Relaxed structures from a DFT study of these cases:
- interstitial B in Ta2AlC (P63/mmc); B takes a site of C and pushes that atom out
- a neutral Al vacancy in Ta2AlC (P63/mmc)
- B trapped at a vacancy of Al in Ta2AlC (P63/mmc)
- a neutral C vacancy in Ta2AlC (P63/mmc)
- B trapped at a vacancy of C in Ta2AlC (P63/mmc)
- a neutral Ta vacancy in Ta2AlC (P63/mmc)
- B trapped at a vacancy of Ta in Ta2AlC (P63/mmc)
- B migration by the interstitial mechanism in Ta2AlC (P63/mmc); at rest B takes a site of C and pushes that atom out

They can include metastable forms, forms that only their symmetry keeps from distorting, and reference structures, such as a clean host or a free molecule. Many lattices were held, and may come from another functional. Learned potentials proposed many of the starting structures, and made any amorphous part.

A supercell (32 Al, 1 B, 32 C and 64 Ta atoms), relaxed in r2SCAN:
129
Lattice="6.1563 10.663 0 -6.1563 10.663 0 0 0 13.9357" pbc="T T T"
C -1.539 7.997 0.015
C 1.539 8.01 0.036
C 4.617 7.997 0.015
C 0.011 10.658 0.035
C 3.068 10.658 0.035
C 1.539 13.329 0.017
Ta 0.015 1.774 1.219
Ta -1.527 4.427 1.244
Ta 1.539 4.418 1.216
Ta -4.617 9.779 1.243
Ta -3.093 12.437 1.219
Ta -1.551 15.09 1.244
Ta -3.083 7.098 1.262
Ta -0.004 7.086 1.266
Ta 3.082 7.086 1.266
Ta -1.553 9.767 1.268
Ta 1.539 9.77 1.288
Ta 4.632 9.767 1.268
Ta -0.01 12.442 1.268
Ta 3.089 12.442 1.268
Ta 1.539 15.103 1.263
Ta 0.005 17.761 1.262
Al 0.016 3.548 3.485
Al -1.544 6.202 3.485
Al 1.539 6.183 3.485
Al -3.098 8.891 3.485
Al -0.029 8.872 3.485
Al 3.107 8.871 3.485
Al -4.617 11.569 3.484
Al -1.574 11.574 3.485
Al 1.539 11.584 3.485
Al 4.652 11.573 3.485
Al -3.093 14.211 3.485
Al -0.015 14.233 3.485
Al 3.093 14.233 3.484
Al -1.533 16.865 3.485
Al 1.539 16.885 3.485
Al 0.02 19.554 3.484
Ta -1.526 4.427 5.726
Ta -3.083 7.098 5.707
Ta -0.004 7.086 5.703
Ta 3.082 7.086 5.703
Ta -4.617 9.779 5.726
Ta -1.553 9.767 5.701
Ta 1.539 9.77 5.681
Ta 4.632 9.767 5.701
Ta -0.01 12.443 5.701
Ta 3.089 12.443 5.701
Ta -1.551 15.09 5.726
Ta 1.539 15.103 5.706
Ta 0.005 17.761 5.707
Ta 0.015 1.774 5.75
Ta 1.539 4.418 5.753
Ta -3.093 12.437 5.75
C 1.539 8.01 6.933
C 0.011 10.658 6.934
C 3.068 10.658 6.934
C -1.524 2.674 6.997
C -3.076 5.332 6.971
C 0.003 5.315 6.997
C -4.617 8 6.973
C -1.539 7.997 6.954
C 4.617 7.997 6.954
C -6.143 10.674 6.999
C -3.091 10.674 6.999
C -4.617 13.327 7.045
C -1.554 13.337 6.996
C 1.539 13.329 6.953
C -3.081 15.978 6.997
C -0.001 15.995 6.971
Ta -1.537 6.234 8.223
Ta 1.539 6.257 8.198
Ta -3.072 8.896 8.223
Ta 0.004 8.898 8.203
Ta 3.075 8.898 8.203
Ta -1.514 11.548 8.196
Ta 4.593 11.548 8.195
Ta 1.539 11.558 8.206
Ta 0.004 14.223 8.222
Ta 3.075 14.223 8.222
Ta -1.54 16.897 8.223
Ta 1.539 16.894 8.233
Ta -0.005 19.559 8.223
Ta 0.02 3.552 8.346
Ta -3.098 14.215 8.346
Ta -4.617 11.591 8.355
Al -0.321 1.601 10.453
Al -1.666 4.507 10.452
Al 1.54 4.811 10.452
Al -3.067 7.112 10.453
Al -0.014 7.162 10.453
Al 3.092 7.162 10.452
Al -4.617 9.618 10.452
Al -1.499 9.736 10.453
Al 4.578 9.736 10.452
Al 1.539 9.773 10.452
Al -2.757 12.264 10.452
Al 0.054 12.428 10.452
Al 3.025 12.428 10.452
B -4.617 13.325 10.452
Al 1.539 15.096 10.453
Al -1.412 15.17 10.453
Al -0.011 17.775 10.453
Ta -4.617 11.591 12.55
Ta 0.02 3.552 12.559
Ta -3.098 14.215 12.559
Ta -1.537 6.234 12.682
Ta 1.539 6.257 12.706
Ta -3.072 8.896 12.682
Ta 0.004 8.898 12.702
Ta 3.075 8.898 12.702
Ta -1.514 11.548 12.709
Ta 4.593 11.548 12.709
Ta 1.539 11.558 12.699
Ta 0.004 14.223 12.683
Ta 3.075 14.223 12.683
Ta -1.541 16.897 12.681
Ta 1.539 16.894 12.671
Ta -0.006 19.559 12.682
C -1.524 2.674 13.908
C -3.076 5.331 13.934
C 0.003 5.315 13.908
C -4.617 8 13.932
C -6.143 10.674 13.906
C -3.091 10.674 13.906
C -4.617 13.327 13.861
C -1.554 13.337 13.908
C -3.081 15.979 13.908
C -0.001 15.995 13.934

A supercell (32 Al, 1 B, 32 C and 64 Ta atoms), relaxed in r2SCAN:
129
Lattice="6.1563 10.663 0 -6.1563 10.663 0 0 0 13.9357" pbc="T T T"
B 1.54 2.669 0.034
C -0.006 5.341 0.02
C 0.003 10.663 -0.001
C 3.076 10.663 -0.001
C -3.071 16.003 0.019
Ta -1.557 4.438 1.236
Ta -0.01 7.124 1.243
Ta 3.089 7.124 1.242
Ta -1.52 15.101 1.236
Ta -0.032 1.739 1.25
Ta -3.081 7.104 1.255
Ta -4.617 9.761 1.253
Ta -1.534 9.76 1.254
Ta 1.54 9.766 1.267
Ta 4.613 9.759 1.254
Ta -3.045 12.402 1.251
Ta 0.011 12.43 1.262
Ta 3.068 12.43 1.262
Ta 1.539 15.103 1.251
Ta 0.004 17.767 1.255
Ta 1.54 4.464 1.416
Al -0.192 3.451 3.486
C 1.539 4.431 3.49
Al -1.536 6.218 3.485
Al 1.54 6.43 3.486
Al -3.082 8.884 3.486
Al -0.024 8.912 3.489
Al 3.104 8.912 3.489
Al -4.617 11.546 3.487
Al -1.515 11.51 3.489
Al 4.595 11.509 3.489
Al 1.54 11.55 3.49
Al -2.885 14.114 3.486
Al 0.035 14.229 3.486
Al 3.044 14.229 3.486
Al -1.541 16.88 3.485
Al 1.54 16.894 3.486
Al 0.005 19.547 3.486
Ta 1.54 4.434 5.559
Ta -0.01 1.751 5.729
Ta -1.556 4.437 5.734
Ta -3.08 7.104 5.717
Ta -0.008 7.117 5.73
Ta 3.087 7.117 5.73
Ta -4.617 9.762 5.716
Ta -1.54 9.764 5.721
Ta 1.54 9.767 5.709
Ta 4.619 9.764 5.721
Ta -3.068 12.415 5.729
Ta 0.003 12.431 5.711
Ta 3.077 12.431 5.711
Ta -1.521 15.1 5.734
Ta 1.539 15.102 5.72
Ta 0.003 17.767 5.717
C 0 5.332 6.948
C 3.079 5.332 6.948
C -4.617 13.326 6.947
C -4.617 7.998 6.975
C -1.543 8 6.984
C 1.539 8 6.979
C -3.078 10.656 6.984
C 0.001 10.664 6.974
C 3.078 10.664 6.974
C -1.536 13.327 6.978
C 1.54 13.33 6.974
C 4.616 13.327 6.978
C 0.006 15.999 6.982
C 3.073 15.999 6.982
C -1.534 18.663 6.984
C 0.001 21.319 6.984
Ta 0.012 3.568 8.21
Ta -1.537 6.229 8.232
Ta 1.54 6.215 8.21
Ta -3.077 8.893 8.239
Ta 0.003 8.896 8.238
Ta 3.076 8.896 8.238
Ta -4.617 11.558 8.235
Ta -1.535 11.562 8.238
Ta 1.54 11.561 8.233
Ta 4.614 11.562 8.238
Ta -3.089 14.231 8.21
Ta 0 14.223 8.236
Ta 3.079 14.223 8.236
Ta -1.54 16.892 8.232
Ta 1.54 16.89 8.234
Ta 0 19.557 8.239
Al 1.539 15.111 10.449
Al 0.001 17.77 10.45
Al 0.001 1.79 10.453
Al -1.529 4.438 10.45
Al 1.54 4.44 10.453
Al -3.078 7.107 10.45
Al 0.015 7.1 10.453
Al 3.064 7.1 10.453
Al -4.617 9.775 10.452
Al -1.54 9.779 10.453
Al 1.54 9.78 10.453
Al 4.619 9.779 10.453
Al 0.002 12.441 10.453
Al 3.077 12.441 10.453
Al -3.078 12.453 10.452
Al -1.549 15.101 10.45
Ta -0.008 3.579 12.69
Ta -1.544 6.236 12.671
Ta 1.54 6.217 12.698
Ta -3.075 8.887 12.665
Ta 0.004 8.898 12.667
Ta 3.075 8.898 12.667
Ta -4.617 11.54 12.667
Ta -1.534 11.561 12.67
Ta 1.54 11.56 12.673
Ta 4.613 11.562 12.67
Ta -3.069 14.242 12.689
Ta 0.008 14.225 12.667
Ta 3.071 14.225 12.667
Ta -1.533 16.899 12.671
Ta 1.54 16.892 12.668
Ta -0.002 19.55 12.665
C -4.617 7.996 13.931
C -1.544 8 13.923
C 1.54 8.003 13.928
C -3.075 10.651 13.923
C -1.528 13.327 13.929
C 1.54 13.33 13.932
C 4.607 13.328 13.929
C 0.008 16 13.924
C 3.071 16 13.924
C -1.533 18.663 13.922
C -0.003 21.314 13.923

A supercell (31 Al, 1 B, 32 C and 64 Ta atoms), relaxed in r2SCAN:
128
Lattice="6.1563 10.663 0 -6.1563 10.663 0 0 0 13.9357" pbc="T T T"
C 0 0.007 0.022
C -1.533 2.667 0.046
C 1.533 2.667 0.046
C -3.063 5.32 0.032
C 3.063 5.32 0.032
C -3.081 10.656 0
C 3.081 10.656 0
C -1.54 13.325 0.006
C 1.54 13.325 0.006
C 0 15.988 0.004
C -1.539 18.651 0.001
C 1.539 18.651 0.001
C 0 5.324 0.052
Ta 0 1.756 1.306
Ta -3.071 7.09 1.268
Ta 0 7.119 1.267
Ta 3.071 7.09 1.268
Ta -4.613 9.75 1.26
Ta -1.538 9.761 1.255
Ta 1.538 9.761 1.255
Ta 4.613 9.75 1.26
Ta -3.078 12.42 1.268
Ta 0 12.425 1.262
Ta 3.078 12.42 1.268
Ta -1.543 15.092 1.264
Ta 1.543 15.092 1.264
Ta 0 17.753 1.262
Ta -1.5 4.421 1.365
Ta 1.5 4.421 1.365
B -0.006 4.225 3.483
Al -1.556 6.277 3.485
Al 1.556 6.277 3.485
Al -3.081 8.899 3.485
Al 0 8.9 3.485
Al 3.081 8.899 3.485
Al -1.536 11.528 3.485
Al 1.536 11.528 3.485
Al -4.64 11.553 3.485
Al 4.64 11.553 3.485
Al -3.016 14.151 3.485
Al 0 14.218 3.485
Al 3.017 14.15 3.485
Al -1.539 16.876 3.485
Al 1.539 16.876 3.485
Al 0 19.545 3.485
Ta -1.5 4.421 5.605
Ta 1.5 4.421 5.606
Ta 0 1.757 5.664
Ta -3.071 7.09 5.702
Ta 0 7.119 5.703
Ta 3.071 7.09 5.702
Ta -4.613 9.75 5.71
Ta -1.538 9.761 5.715
Ta 1.537 9.761 5.715
Ta 4.613 9.75 5.71
Ta -3.078 12.42 5.702
Ta 0 12.425 5.708
Ta 3.078 12.42 5.702
Ta -1.543 15.092 5.706
Ta 1.543 15.092 5.706
Ta 0 17.753 5.708
C 0 0.007 6.948
C -1.533 2.667 6.924
C 1.533 2.667 6.924
C -3.063 5.32 6.938
C 0 5.324 6.918
C 3.063 5.32 6.938
C -1.54 7.99 6.971
C 1.54 7.99 6.971
C -3.081 10.656 6.97
C 0 10.66 6.977
C 3.081 10.656 6.97
C -1.54 13.325 6.964
C 1.54 13.325 6.964
C 0 15.988 6.966
C -1.539 18.651 6.969
C 1.539 18.651 6.969
Ta 0 3.563 8.19
Ta -1.536 6.21 8.206
Ta 1.536 6.21 8.206
Ta -3.077 8.887 8.231
Ta 0 8.888 8.237
Ta 3.077 8.887 8.231
Ta -4.622 11.565 8.213
Ta -1.543 11.561 8.231
Ta 1.543 11.561 8.231
Ta 4.622 11.565 8.213
Ta -3.093 14.224 8.204
Ta 0 14.221 8.226
Ta 3.093 14.224 8.204
Ta -1.544 16.883 8.224
Ta 1.544 16.883 8.224
Ta 0 19.559 8.224
Al 0 1.791 10.453
Al -1.527 4.429 10.453
Al 1.527 4.43 10.453
Al -3.065 7.088 10.453
Al 0 7.083 10.453
Al 3.065 7.088 10.453
Al -4.619 9.784 10.453
Al -1.542 9.772 10.453
Al 1.542 9.772 10.453
Al 4.619 9.784 10.453
Al -3.091 12.448 10.453
Al 0 12.438 10.453
Al 3.091 12.448 10.453
Al -1.555 15.09 10.453
Al 1.555 15.09 10.453
Al 0 17.763 10.453
Ta 0 3.563 12.716
Ta -1.536 6.21 12.7
Ta 1.536 6.21 12.7
Ta -3.077 8.887 12.675
Ta 0 8.888 12.669
Ta 3.077 8.887 12.675
Ta -4.622 11.565 12.693
Ta -1.543 11.561 12.675
Ta 1.543 11.561 12.675
Ta 4.622 11.565 12.693
Ta -3.093 14.224 12.702
Ta 0 14.221 12.68
Ta 3.093 14.224 12.702
Ta -1.544 16.883 12.681
Ta 1.544 16.883 12.681
Ta 0 19.559 12.682
C -1.54 7.99 13.934
C 1.54 7.99 13.934
C 0 10.66 13.929

A supercell (32 Al, 1 B, 31 C and 64 Ta atoms), relaxed in r2SCAN:
128
Lattice="6.1563 10.663 0 -6.1563 10.663 0 0 0 13.9357" pbc="T T T"
B 0.001 0 -0.001
C -1.543 2.673 -0.001
C 1.544 2.673 -0.001
C -3.078 5.332 0
C 0.001 5.334 0
C 3.079 5.332 0
C -4.613 7.991 0
C -1.536 7.996 0
C 1.537 7.996 0
C 4.614 7.991 0
C -3.069 10.663 0
C 0.001 10.663 0
C 3.071 10.663 -0.001
C -1.536 13.33 0
C 1.537 13.33 0
C 0.001 15.992 0.001
Ta 0.001 1.794 1.27
Ta -1.54 4.442 1.263
Ta 1.541 4.442 1.263
Ta -3.071 7.094 1.262
Ta 0.001 7.099 1.264
Ta 3.072 7.093 1.262
Ta -4.596 9.756 1.267
Ta -1.529 9.763 1.262
Ta 1.531 9.763 1.261
Ta 4.597 9.756 1.266
Ta -3.077 12.432 1.258
Ta 0.001 12.432 1.262
Ta 3.078 12.432 1.258
Ta -1.538 15.096 1.262
Ta 1.54 15.096 1.262
Ta 0.001 17.762 1.256
Al 0.001 3.564 3.485
Al -1.536 6.22 3.487
Al 1.538 6.22 3.487
Al -3.069 8.882 3.486
Al 0.001 8.883 3.488
Al 3.07 8.882 3.486
Al -4.615 11.554 3.484
Al -1.542 11.551 3.484
Al 1.543 11.551 3.484
Al 4.616 11.554 3.484
Al -3.081 14.216 3.484
Al 0.001 14.218 3.484
Al 3.082 14.216 3.483
Al -1.539 16.886 3.483
Al 1.54 16.886 3.483
Al 0.001 19.548 3.484
Ta 0.001 1.768 5.706
Ta -1.538 4.434 5.709
Ta 1.54 4.434 5.709
Ta -3.077 7.099 5.708
Ta 0.001 7.1 5.71
Ta 3.078 7.099 5.708
Ta -4.616 9.765 5.706
Ta -1.538 9.765 5.709
Ta 1.539 9.765 5.709
Ta 4.618 9.765 5.706
Ta -3.078 12.431 5.708
Ta 0.001 12.431 5.705
Ta 3.079 12.431 5.709
Ta -1.539 15.097 5.705
Ta 1.54 15.097 5.705
Ta 0.001 17.763 5.707
C 0.001 0 6.968
C -1.538 2.666 6.968
C 1.54 2.666 6.968
C -3.077 5.332 6.967
C 0.001 5.332 6.969
C 3.079 5.332 6.967
C -4.617 7.998 6.968
C -1.538 7.997 6.969
C 1.539 7.997 6.969
C 4.618 7.998 6.968
C -3.078 10.663 6.968
C 0.001 10.663 6.968
C 3.079 10.663 6.968
C -1.538 13.33 6.966
C 1.539 13.33 6.966
C 0.001 15.995 6.965
Ta 0.001 3.564 8.228
Ta -1.539 6.23 8.23
Ta 1.54 6.229 8.23
Ta -3.078 8.895 8.227
Ta 0.001 8.896 8.229
Ta 3.079 8.896 8.227
Ta -4.616 11.562 8.23
Ta -1.538 11.562 8.226
Ta 1.539 11.562 8.226
Ta 4.617 11.562 8.231
Ta -3.077 14.228 8.226
Ta 0.001 14.227 8.224
Ta 3.078 14.228 8.227
Ta -1.539 16.893 8.226
Ta 1.54 16.893 8.226
Ta 0.001 19.559 8.23
Al -3.068 12.446 10.449
Al 0 12.444 10.447
Al 3.069 12.446 10.449
Al -1.536 15.106 10.448
Al 1.537 15.107 10.448
Al 0.001 17.761 10.449
Al 0.001 1.779 10.451
Al -1.539 4.441 10.452
Al 1.541 4.441 10.452
Al -3.08 7.11 10.452
Al 0.001 7.109 10.451
Al 3.082 7.11 10.451
Al -4.614 9.772 10.451
Al -1.541 9.776 10.451
Al 1.542 9.775 10.451
Al 4.615 9.772 10.451
Ta 0.001 3.564 12.679
Ta -1.538 6.231 12.673
Ta 1.54 6.231 12.673
Ta -3.076 8.895 12.677
Ta 0.001 8.895 12.673
Ta 3.078 8.894 12.677
Ta -4.595 11.571 12.668
Ta -1.529 11.564 12.674
Ta 1.53 11.564 12.674
Ta 4.597 11.571 12.668
Ta -3.07 14.233 12.674
Ta 0 14.228 12.672
Ta 3.072 14.233 12.674
Ta -1.54 16.884 12.672
Ta 1.541 16.884 12.673
Ta 0.001 19.532 12.664

A supercell (32 Al, 1 B, 32 C and 63 Ta atoms), relaxed in r2SCAN:
128
Lattice="6.1563 10.663 0 -6.1563 10.663 0 0 0 13.9357" pbc="T T T"
C -3.054 5.318 0.044
C -0.014 5.305 0.039
C -1.541 7.995 0.009
C -3.092 10.669 0.01
C 0 10.664 0.006
C 3.093 10.684 0.037
C 1.562 13.31 0.043
C 4.616 13.329 0.078
Ta 1.57 4.41 1.207
Ta 3.083 7.096 1.249
Ta -4.667 9.79 1.234
Ta 4.657 9.753 1.201
Ta -0.004 12.442 1.25
Ta -3.12 12.467 1.237
Ta -1.531 15.098 1.244
Ta 1.53 15.102 1.241
Ta 0.001 17.752 1.238
Ta -3.087 7.096 1.258
Ta 0.004 7.09 1.26
Ta -1.547 9.771 1.26
Ta 1.545 9.768 1.253
Ta -1.516 4.342 1.38
Ta 3.162 12.463 1.361
Al 0.357 3.504 3.417
Al 4.841 11.273 3.41
Al 1.549 6.209 3.482
Al -1.545 6.36 3.483
Al -3.1 8.886 3.482
Al 0.013 8.879 3.481
Al 3.087 8.882 3.483
Al -4.527 11.507 3.466
Al 1.424 11.498 3.484
Al -1.549 11.57 3.483
Al -3.04 14.227 3.471
Al -0.055 14.222 3.485
Al 2.755 14.389 3.492
Al -1.545 16.885 3.482
Al 1.504 16.919 3.485
Al 0.009 19.506 3.47
B 4.572 13.368 3.705
Ta -0.029 1.785 5.61
Ta -1.554 4.403 5.597
Ta 3.092 12.457 5.608
Ta 1.55 4.442 5.732
Ta -3.088 7.101 5.715
Ta -0.002 7.097 5.709
Ta 3.073 7.103 5.719
Ta -4.622 9.764 5.715
Ta -1.543 9.767 5.701
Ta 1.54 9.769 5.71
Ta 4.616 9.751 5.726
Ta -3.077 12.437 5.718
Ta -0.007 12.438 5.718
Ta -1.545 15.098 5.726
Ta 1.505 15.115 5.748
Ta -0.006 17.768 5.727
C -0.006 0.011 6.949
C -3.07 5.322 6.946
C -0.015 5.323 6.942
C 3.079 10.679 6.942
C 1.55 13.324 6.95
C 4.607 13.337 6.92
C 1.527 2.662 6.95
C 3.077 5.334 6.986
C -1.542 7.997 6.963
C 1.535 7.999 6.974
C 4.613 7.996 6.989
C -3.083 10.665 6.967
C -0.003 10.664 6.965
C -1.546 13.329 6.986
C -0.017 16.003 6.997
C 1.535 18.665 6.982
Ta -0.015 3.562 8.198
Ta -1.541 6.219 8.216
Ta 1.523 6.228 8.232
Ta -3.075 8.897 8.231
Ta -0.006 8.896 8.23
Ta 3.07 8.906 8.23
Ta -4.632 11.567 8.217
Ta -1.541 11.553 8.233
Ta 1.547 11.564 8.215
Ta 4.613 11.572 8.194
Ta -3.09 14.221 8.243
Ta 0.006 14.218 8.234
Ta 3.084 14.226 8.205
Ta -1.549 16.892 8.24
Ta 1.549 16.892 8.234
Ta -0.001 19.566 8.24
Al -1.515 15.097 10.445
Al 0.023 17.755 10.446
Al -0.015 1.784 10.451
Al -1.531 4.426 10.462
Al 1.495 4.426 10.458
Al -3.062 7.106 10.456
Al -0.018 7.103 10.458
Al 3.054 7.119 10.455
Al -4.612 9.798 10.456
Al -1.542 9.771 10.458
Al 1.537 9.788 10.457
Al 4.611 9.814 10.457
Al -3.102 12.421 10.456
Al 0.013 12.427 10.456
Al 3.099 12.441 10.46
Al 1.561 15.095 10.452
Ta -3.048 14.237 12.634
Ta 0.003 19.524 12.628
Ta -0.014 3.523 12.749
Ta -1.533 6.206 12.701
Ta 1.524 6.22 12.676
Ta -3.082 8.899 12.681
Ta -0.004 8.893 12.688
Ta 3.081 8.907 12.675
Ta -4.656 11.578 12.72
Ta -1.549 11.554 12.683
Ta 1.565 11.562 12.703
Ta 4.646 11.586 12.746
Ta 0.018 14.213 12.675
Ta 3.069 14.229 12.701
Ta -1.536 16.887 12.655
Ta 1.558 16.884 12.671
C -4.615 7.997 13.928
C 1.54 7.997 13.931
C -4.594 13.341 13.934
C -1.538 13.325 13.927
C -3.063 16.001 13.912
C -0.004 15.996 13.907
C -1.538 18.645 13.908
C 0.001 21.294 13.93

A supercell (32 Al, 1 B, 32 C and 63 Ta atoms), relaxed in r2SCAN:
128
Lattice="6.1563 10.663 0 -6.1563 10.663 0 0 0 13.9357" pbc="T T T"
C -3.064 5.323 0.014
C 0 5.322 0
C 3.065 5.323 0.014
C -4.616 8.011 0.014
C -1.538 7.998 0.005
C 1.539 7.998 0.005
C 4.617 8.011 0.013
C -3.087 10.669 0.005
C 0 10.663 0.005
C 3.087 10.668 0.006
C -1.553 13.32 0.013
C 1.554 13.32 0.013
C 0 15.994 0.01
C 0 0.153 0.077
C -1.415 2.596 0.066
C 1.415 2.596 0.066
B 0 1.784 0.241
Ta -1.519 4.407 1.272
Ta 1.52 4.407 1.271
Ta -3.082 7.097 1.261
Ta 0 7.094 1.263
Ta 3.083 7.097 1.261
Ta -4.634 9.789 1.269
Ta -1.544 9.769 1.26
Ta 1.544 9.769 1.261
Ta 4.635 9.789 1.269
Ta -3.111 12.437 1.265
Ta 0 12.44 1.255
Ta 3.112 12.436 1.266
Ta -1.547 15.095 1.263
Ta 1.548 15.095 1.264
Ta 0 17.77 1.264
Al 0.001 3.485 3.469
Al -1.54 6.211 3.484
Al 1.542 6.211 3.484
Al -3.089 8.889 3.485
Al 0 8.883 3.478
Al 3.09 8.888 3.485
Al -4.682 11.588 3.462
Al -1.547 11.559 3.484
Al 1.548 11.559 3.484
Al 4.683 11.588 3.462
Al -3.116 14.196 3.477
Al 0 14.217 3.484
Al 3.117 14.196 3.477
Al -1.539 16.884 3.484
Al 1.54 16.884 3.484
Al 0 19.587 3.479
Ta 0 1.769 5.696
Ta -1.54 4.438 5.713
Ta 1.541 4.438 5.713
Ta -3.078 7.1 5.708
Ta 0 7.1 5.704
Ta 3.079 7.1 5.708
Ta -4.614 9.763 5.711
Ta -1.538 9.765 5.703
Ta 1.539 9.765 5.703
Ta 4.615 9.764 5.711
Ta -3.075 12.43 5.713
Ta 0 12.432 5.709
Ta 3.076 12.43 5.713
Ta -1.539 15.096 5.706
Ta 1.54 15.096 5.705
Ta 0 17.764 5.705
C 0 0 6.967
C -1.539 2.666 6.968
C 1.54 2.666 6.968
C -3.079 5.333 6.968
C 0 5.334 6.968
C -4.617 7.995 6.968
C -1.537 7.999 6.965
C 1.538 7.999 6.965
C -3.075 10.662 6.966
C 0 10.661 6.964
C 3.076 10.661 6.966
C -1.537 13.329 6.968
C 1.538 13.329 6.968
C -3.076 15.996 6.969
C 0 15.994 6.968
C -1.539 18.658 6.968
Ta 0 3.565 8.227
Ta -1.539 6.231 8.226
Ta 1.54 6.232 8.226
Ta -3.075 8.894 8.227
Ta 0 8.895 8.227
Ta 3.076 8.894 8.227
Ta -4.614 11.559 8.226
Ta -1.536 11.558 8.227
Ta 1.537 11.558 8.227
Ta 4.615 11.559 8.226
Ta -3.074 14.228 8.226
Ta 0.001 14.227 8.235
Ta 3.075 14.228 8.225
Ta -1.537 16.892 8.236
Ta 1.538 16.892 8.236
Ta 0 19.554 8.226
Al 0 1.772 10.426
Al -1.553 4.458 10.44
Al 1.553 4.458 10.44
Al -4.613 9.759 10.442
Al 4.614 9.758 10.442
Al -3.063 12.44 10.441
Al 3.064 12.44 10.441
Al -3.072 7.116 10.457
Al 0 7.108 10.454
Al 3.073 7.115 10.457
Al -1.541 9.774 10.456
Al 1.541 9.775 10.455
Al 0 12.429 10.458
Al -1.551 15.099 10.469
Al 1.552 15.099 10.469
Al 0.001 17.795 10.469
Ta 0.001 3.595 12.619
Ta -4.59 11.541 12.624
Ta 4.591 11.54 12.624
Ta -1.539 6.224 12.688
Ta 1.54 6.224 12.688
Ta -3.085 8.897 12.686
Ta 0 8.893 12.685
Ta 3.086 8.897 12.686
Ta -1.545 11.56 12.687
Ta 1.546 11.56 12.687
Ta -3.124 14.2 12.688
Ta 0 14.217 12.69
Ta 3.124 14.2 12.688
Ta -1.545 16.897 12.687
Ta 1.546 16.897 12.688
Ta 0 19.611 12.685

A supercell (32 Al, 1 B, 32 C and 63 Ta atoms), relaxed in r2SCAN:
128
Lattice="6.1563 10.663 0 -6.1563 10.663 0 0 0 13.9357" pbc="T T T"
C -3.077 5.332 0.004
C -0.005 5.324 0.013
C -4.617 7.999 0.002
C -3.085 10.661 0.013
C 3.088 10.67 0
C -1.521 13.329 0.007
C 4.595 13.344 0.001
C -3.068 16.009 0.007
C -0.006 15.992 0.003
C 1.467 2.624 0.183
Ta -1.555 4.405 1.227
Ta -4.657 9.772 1.221
Ta 4.655 9.791 1.229
Ta 3.119 12.457 1.232
Ta 1.55 4.495 1.306
Ta -3.081 7.098 1.259
Ta -0.007 7.112 1.26
Ta 3.085 7.114 1.253
Ta -1.535 9.757 1.255
Ta 1.544 9.771 1.255
Ta -3.019 12.417 1.302
Ta 0.015 12.432 1.251
Ta -1.548 15.092 1.275
Ta 1.532 15.096 1.261
Ta -0.002 17.758 1.26
B 1.046 2.375 1.75
Al 4.644 11.566 3.448
Al -0.009 3.464 3.463
Al -1.538 6.214 3.48
Al 1.536 6.251 3.492
Al -3.084 8.889 3.479
Al 0.002 8.887 3.483
Al 3.093 8.891 3.48
Al -1.515 11.533 3.494
Al -4.7 11.591 3.465
Al 1.552 11.561 3.481
Al -3.048 14.235 3.494
Al 0.009 14.21 3.485
Al 3.11 14.195 3.466
Al -1.542 16.893 3.484
Al 1.542 16.883 3.48
Al -0.006 19.589 3.467
Ta -0.004 1.767 5.701
Ta -1.536 4.434 5.707
Ta 1.537 4.434 5.691
Ta -3.077 7.101 5.709
Ta -0.002 7.101 5.708
Ta 3.078 7.101 5.71
Ta -4.617 9.766 5.706
Ta -1.538 9.763 5.71
Ta 1.541 9.766 5.707
Ta 4.613 9.764 5.712
Ta -3.08 12.43 5.691
Ta 0.001 12.43 5.713
Ta 3.074 12.428 5.713
Ta -1.535 15.099 5.711
Ta 1.546 15.093 5.702
Ta 0 17.77 5.702
C 1.54 2.666 6.956
C -3.075 5.33 6.965
C 0.002 5.33 6.965
C 3.073 5.327 6.962
C -4.618 8.001 6.966
C -1.54 7.996 6.972
C 1.538 7.996 6.97
C -3.079 10.665 6.964
C -0.001 10.662 6.971
C 3.077 10.662 6.974
C 6.156 10.66 6.968
C -1.545 13.326 6.964
C 1.541 13.329 6.972
C 4.615 13.329 6.968
C 0.003 15.996 6.964
C -1.537 18.66 6.971
Ta 0.002 3.561 8.222
Ta -1.538 6.226 8.23
Ta 1.537 6.224 8.23
Ta -3.079 8.896 8.23
Ta -0.001 8.894 8.232
Ta 3.077 8.893 8.232
Ta -4.618 11.562 8.222
Ta -1.545 11.561 8.23
Ta 1.536 11.56 8.233
Ta 4.618 11.561 8.23
Ta -3.084 14.223 8.222
Ta -0.005 14.226 8.227
Ta 3.077 14.228 8.235
Ta -1.543 16.888 8.227
Ta 1.54 16.892 8.221
Ta 0.001 19.556 8.236
Al 1.517 15.117 10.447
Al -0.003 17.747 10.447
Al 0.004 1.777 10.457
Al -1.515 4.431 10.46
Al 1.536 4.422 10.47
Al -3.082 7.108 10.454
Al 0.003 7.105 10.455
Al 3.076 7.107 10.455
Al -4.616 9.798 10.459
Al -1.543 9.776 10.454
Al 1.541 9.773 10.455
Al 4.616 9.788 10.456
Al -3.101 12.445 10.469
Al -0.006 12.439 10.456
Al 3.093 12.432 10.457
Al -1.578 15.084 10.461
Ta 3.047 14.239 12.646
Ta -0.004 19.519 12.637
Ta -0.007 3.526 12.721
Ta -1.532 6.223 12.679
Ta 1.537 6.22 12.682
Ta -3.083 8.899 12.679
Ta 0.006 8.897 12.676
Ta 3.087 8.901 12.673
Ta -4.654 11.567 12.718
Ta -1.552 11.56 12.682
Ta 1.551 11.561 12.676
Ta 4.652 11.576 12.716
Ta -3.121 14.2 12.746
Ta -0.025 14.22 12.682
Ta -1.554 16.875 12.676
Ta 1.532 16.887 12.681
C -1.542 7.996 13.925
C 1.541 8 13.933
C 0.003 10.663 13.932
C 1.543 13.33 13.932
C -1.534 18.663 13.93
C 0.002 21.295 13.932
